Calculated properties

r2SCAN run on orthorhombic Ni3CoSi4 (Pmc21, orthorhombic), (110) face, 8.5 Å film finished: nearest-neighbor distance averaged over all atoms = 2.230 Å, vertical distance between the film's topmost and bottommost nuclei = 7.647 Å, shortest nearest-neighbor distance = 2.168 Å
PBEsol run on Zr8Sc, (001) thin film, about 9 Å thick, with Lu for the outermost Sc finished: work function φ = 3.87 eV